Calculated properties

1. LaAuSn (space group P63mc, #186), temperature: 300: PET-OMat, anharmonic (SCPH), static frequency at 300 K, on a structure that the potential relaxed and DFT didn't static frequency of the lowest-lying zone-centre optic mode at 300 K by SCPH with a machine-learning interatomic potential 23 1/cm
2. BaCu2O2 (space group C222), temperature: 300: PET-MAD, anharmonic (SCPH), static frequency at 300 K (on a structure that the potential relaxed and DFT didn't) static frequency of the lowest-lying zone-centre optic mode at 300 K by SCPH with a machine-learning interatomic potential 35 1/cm
3. BaHg2Sn2 (space group I4/mmm, #139), temperature: 300: PET-MAD, anharmonic (SCPH), static frequency at 300 K, on a structure that the potential relaxed and DFT didn't static frequency of the lowest-lying zone-centre optic mode at 300 K by SCPH with a machine-learning interatomic potential 30 1/cm